Simulation summary

- an α-In2Se3-type monolayer of AlInSe3 (Se-Al-Se-In-Se from the bottom), the polar form is the one with its fourfold metal below, in the reversed form with its fourfold metal above, on the polar form's lattice: r2SCAN (remark: not checked against measurements) VBM energy with the top-side vacuum level set to zero -5.463 eV, conduction-band minimum (CBM) measured from the upper-surface vacuum level -3.714 eV
- formation of Sn(N(CH3)2)3(SiH3) and SiH3N(CH3)2 from Sn(N(CH3)2)4 and Si2H6 in the gas phase: PBE0-D3(BJ)//ωB97X-D3(BJ) (remark: not checked against measurements) enthalpy change of the reaction at 298 K -67.4 kJ/mol
- monoclinic HfO2 [P21/c], (S_O–Ti_Hf) defect complex, charge +1, spin 1/2, on the O site with 3 Hf at a mean 2.08 Å, about C1 symmetry, nucleus: O with 3 Hf at 2.07 to 2.13 Å, 3.05 Å from the atom with the most spin: DD-PBE0 on HSE06 geometries (remark: this charge is never the stable one) ¹⁷O Fermi contact term -6.19 MHz, anisotropic part b of the ¹⁷O hyperfine interaction (A∥ = a_iso + 2b) -3.95 MHz, C_Q(¹⁷O) 1.85 MHz, Voronoi atomic spin population ρ 0.027 electrons
- 4H-SiC [P63mc], (Si_C–F_i) defect complex, 4H polytype, charge 0, spin 1/2, on the hexagonal site of C, about Cs symmetry, nucleus: Si with 3 C at 1.84 to 1.91 Å, 1 F at 2.07 Å and 1 Si at 2.22 Å, 2.22 Å from the atom with the most spin: PBEsol on HSE06 geometries (remark: this charge is never the stable one) Voronoi atomic spin population ρ 0.065 electrons